| Compound | System | Functional | Remark | net atomic charge on the attacked Hf (Bader) [e] | Bader effective charge of the departing N atom [e] |
|---|---|---|---|---|---|
| amorphous phase of Hf₂Si₂O₅N₂ | reaction Hf-N + H2 → Hf-H + H-N of one molecule with one Hf-N bond, at one 2.05 Å bond picked for a low product, with the attacked Hf bonded to 3 N and 3 O, and the leaving N to 1 Si and 2 Hf at angles of 116° and 130° to the bond, before the molecule comes | r2SCAN+rVV10 | a learned potential made the glass | 2.53 | -1.93 |